At the GGA-PBEsol level, Fe<sub>2</sub>Si<sub>8</sub>As<sub>3</sub>P<sub>5</sub> (P1) (P1 order with 47% unlike pairs) shows an energy relative to the P1 order with 58% unlike pairs of 4.391 meV/atom.